{"compound": "PtSbS", "space_group": "P2₁3", "system": "neutral Sb vacancy defect (Vac_Sb), 24-atom supercell, elemental reference states", "method": "TM", "remark": "doubtful: it includes the strain energy of another functional's geometry", "E_f [eV]": 2.39}
{"compound": "PtNiCuAl3", "space_group": "P3m1", "system": "neutral Al vacancy (next to 6 Al, 3 Cu, 2 Ni and 3 Pt), 36-atom cell, from the pure elements", "method": "HSE", "remark": "doubtful: it includes the strain energy of another functional's geometry", "E_f [eV]": 0.88}
{"compound": "Pd₉ZrSb₂", "space_group": "P4/mmm", "system": "neutral Pd vacancy defect (Vac_Pd) (site 1 of 4), 24-atom supercell, elemental reference states", "method": "r²SCAN", "E_f [eV]": 2.07}
{"compound": "Pd₁₄CrV", "space_group": "P4/mmm", "system": "neutral Pd vacancy defect (Va_Pd) (site 3 of 5), 32-atom supercell, elemental reference states", "method": "HSE", "remark": "doubtful: it includes the strain energy of another functional's geometry", "E_f [eV]": 1.09}
{"compound": "ordered In₀.₈₇₅Al₀.₁₂₅As", "space_group": "R3m", "system": "neutral As vacancy defect (Vac_As) (site 8 of 8), 48-atom supercell, elemental reference states", "method": "r²SCAN", "E_f [eV]": 3.73}
{"compound": "Al₃Zn₃Ti₂", "space_group": "Pmmm", "system": "neutral Zn vacancy defect (Vac_Zn) (next to 6 Al, 4 Ti and 2 Zn), 32-atom supercell, elemental reference states", "method": "MACE-MPA-0 (machine-learned potential)", "E_f [eV]": 1.66}
{"compound": "ZnSc₄MgO₈", "space_group": "R3m", "system": "neutral O vacancy defect (Vac_O) (next to 3 Sc and 1 Zn), 28-atom supercell, elemental reference states", "method": "r²SCAN", "E_f [eV]": 6.27}
{"compound": "Al₃In₂As₃Sb₂", "space_group": "Imm2", "system": "neutral Sb-on-Al antisite (Sb_Al) (site 3 of 3), 50-atom supercell, elemental reference states", "method": "SevenNet-l3i5 (machine-learned potential)", "E_f [eV]": 1.58}
{"compound": "PtMgTe", "space_group": "F4̄3m", "system": "neutral Mg-on-Pt antisite (Mg_Pt), 24-atom supercell, elemental reference states", "method": "PET-OMAD-S (machine-learned potential)", "E_f [eV]": 1.60}
{"compound": "CaAg8Zn4", "space_group": "C2/m", "system": "neutral Zn vacancy, 26-atom cell, from the pure elements", "method": "DFT-LDA", "remark": "doubtful: it includes the strain energy of another functional's geometry", "E_f [eV]": 1.21}
{"compound": "ThAsS", "space_group": "P4/nmm", "system": "neutral As vacancy, 24-atom cell, from the pure elements", "method": "GGA-PBEsol", "remark": "doubtful", "E_f [eV]": 1.61}
{"compound": "VTiCSi", "space_group": "Pmm2", "system": "neutral C vacancy defect (Va_C), 32-atom supercell, elemental reference states", "method": "HSE", "remark": "doubtful: it includes the strain energy of another functional's geometry", "E_f [eV]": 1.32}